Calculated properties

At the RPBE level, the ordered Hf0.5Ti0.5N(10-10) surface in P-3m1 (7.9 Å film) shows a density of states within about 0.2 eV of the Fermi energy of 0.389 states/eV per atom. According to GGA-PBEsol, a (110)-oriented film of lutetium monoselenide (about 10 Å thick, with Sn for the outermost Lu) has a density of states within about 0.2 eV of the Fermi energy of 0.478 states/eV per atom.